Calculated properties

formula & space group & system & method & remark & bulk ballistic conductance per unit area along [010] at 300 K [×10¹⁵ S/m²] \\
\hline
Al3Hf & I4/mmm & D022 structure & RPBE on rescaled r2SCAN geometries & not checked against measurements & 0.510 \\